PET-OMat-S (machine-learned potential) run on MgTaCo2 [P4/mmm], +1.6% biaxial strain in the (001) plane (remark: without LO-TO splitting) finished: highest optical phonon frequency at Γ = 304 cm-1
PET-MAD-S 1.6 (machine-learned potential) run on AuBaIn₃ [I4mm] (remark: without LO-TO splitting) finished: highest optical phonon frequency at Γ = 153 cm-1
r²SCAN run on PtSeSr₂ [R3̄m] (remark: without LO-TO splitting) finished: highest optical phonon frequency at Γ = 165 cm-1
MACE-MPA-0 (machine-learned potential) run on Ge₃MoSiW [Cm], under uniaxial strain of +0.5% in the [100] direction (remark: without LO-TO splitting) finished: highest optical phonon frequency at Γ = 308 cm-1
GGA-PBEsol run on Hf3ZrCN3 [I4mm] (remark: without LO-TO splitting) finished: highest optical phonon frequency at Γ = 606 cm-1
GGA-PBEsol run on AlAu₅Li [P4/mmm] (remark: without LO-TO splitting) finished: highest optical phonon frequency at Γ = 322 cm-1
rVV10 run on Cl₃GeH₄N [R3] (remark: doubtful: it relaxed to a cell whose proportions differ from the given one's by over 8%; without LO-TO splitting) finished: highest optical phonon frequency at Γ = 3279 cm-1
GGA-PBEsol run on Cd₆MgSeTe₆ [R3m] (remark: without LO-TO splitting) finished: highest optical phonon frequency at Γ = 255 cm-1